First-principles data

rhombohedral CdHgCs<sub>4</sub>Te<sub>2</sub> (space group #166), neutral antisite Hg on the Cd sublattice (HgCd), biaxial ε<sub>∥</sub> = -2% in (0001) ({111} in cubic indices), 32 atoms/cell, μ<sub>i</sub> from the pure elements by PET-OMat-S+D3(BJ) (machine-learned potential) => defect formation enthalpy ΔH<sub>f</sub> -0.64 eV
LiAg3 (space group P63/mmc), neutral Li interstitial, under +3% of biaxial strain in the (0001) plane, 24-atom cell, Ag-rich by DFT (PBEsol) => defect formation enthalpy ΔH<sub>f</sub> 1.42 eV
orthorhombic Ti<sub>2</sub>PbBaO<sub>6</sub> (space group #44), neutral missing O atom (VO) (site 3 of 3), supercell size: 30 atoms, reference: pure elements by r2SCAN+rVV10 => defect formation enthalpy ΔH<sub>f</sub> 5.75 eV
trigonal ordered Mg<sub>0.25</sub>Zn<sub>0.75</sub>S (space group #156), neutral Cu interstitial defect (Cu<sub>i</sub>), supercell size: 32 atoms, reference: pure elements by PET-OMat-S+D3(BJ) (machine-learned potential) => defect formation enthalpy ΔH<sub>f</sub> 1.87 eV
trigonal WNbSSe<sub>3</sub> (space group #156), neutral antisite Se on the S sublattice (SeS), supercell size: 24 atoms, reference: pure elements by PET-MAD-S 1.6 (machine-learned potential) (remark: doubtful: it includes the strain energy of another functional's geometry) => defect formation enthalpy ΔH<sub>f</sub> 0.47 eV
monoclinic TaTi<sub>2</sub>HfSi<sub>8</sub> (space group #6), neutral antisite Hf on the Ti sublattice (HfTi) (site 2 of 2), supercell size: 24 atoms, reference: pure elements by optB86b-vdW (remark: doubtful: it includes the strain energy of another functional's geometry) => defect formation enthalpy ΔH<sub>f</sub> 0.13 eV
SiO2 (space group I4/mcm), neutral O vacancy, 24-atom cell, Si-rich by rev-vdW-DF2 => defect formation enthalpy ΔH<sub>f</sub> 1.75 eV
In2TeSe (space group Pmn21), neutral In vacancy (site 1 of 4), 32-atom cell, from the pure elements by rev-vdW-DF2 (remark: doubtful) => defect formation enthalpy ΔH<sub>f</sub> 1.75 eV